Simulation summary

Crystal; Symmetry; System; Theory; Remark; Result
ZnSiO3 (zinc metasilicate); Ibam, #72; Nb-for-Zn substitution, 25% Nb-doped; rev-vdW-DF2; doubtful: the moment doesn't fit the electron count, so bands are partly filled on this k-mesh; "net spin moment of the cell 1.222 μB; largest spin moment on one atom 1.040 μB"
CGe13; I-4m2, #119; neutral Ge vacancy defect (site 5 of 7), 28-atom supercell; PBEsol; -; density of states within about 0.4 eV of the Fermi level 0.235 states/eV per atom
AgAu6Bi5In4; Fmmm, #69; -; PET-OMat-S (machine-learned potential); -; formation energy 0.03 eV per atom
Ag2CdSnS4; Pmn21; -; evGW@r²SCAN; -; calculated band gap 1.34 eV
CuRh2Zr; Fm-3m, #225; neutral Cu vacancy defect, 32-atom supercell, referenced to the pure elements; SOGGA; -; formation energy 1.76 eV
Zr6IrSn2; P-62m; As substituting for Sn, 1 in 6; PBEsol; -; substitution energy -1.21 eV
Co4Ni5; I4/mmm, #139; -; r2SCAN; -; formation energy -0.01 eV per atom
O6Sr3Ti2; I4/mmm, #139; N-for-O substitution (next to 1 Ti), 8.33% N-doped; HSE06; -; density of states within about 0.4 eV of the Fermi level 0.185 states/eV per atom
GeN2Ti3; P6_3/mmc, #194; neutral Ti vacancy defect (6-fold site), 48-atom supercell; SG4; -; density of states within about 0.4 eV of the Fermi level 0.474 states/eV per atom
RuSe4W2; P-1, #2; P-for-Se substitution (site 3 of 4), site fraction 1/16; PBEsol; -; "calculated widest gap near the Fermi level 0.270 eV; calculated gap between filled and empty levels 0.000 eV"
BaCrF8Sr2; P-1, #2; (110) surface plane, film 10.6 angstroms in thickness; r2SCAN; -; ionization potential 4.72 eV
AgCd2AlO4; I-42m; -; HISS+SOC; -; "calculated widest gap near the Fermi level 2.195 eV; calculated gap between filled and empty levels 2.195 eV"